DFT results

r2SCAN predicts that NiPtSi₃ in P3̄m1 has a ΔE_f of -0.5 eV atom⁻¹.